V6CoNi in Pm-3, #200, under uniaxial strain of +3% in the [001] direction by DFT-PBEsol => volume 12.4 Å³/atom
HfZr2NbO8 in P-4m2, #115, +3% equibiaxial strain in (110) by PET-OMat-S (machine-learned potential) => volume 11.8 Å³/atom
Pb4S2SeTe in Pmm2, at 4 GPa by rev-vdW-DF2 => volume 26.4 Å³/atom
ZrVMn in Imma by MACE-MPA-0 (machine-learned potential) => volume 15.4 Å³/atom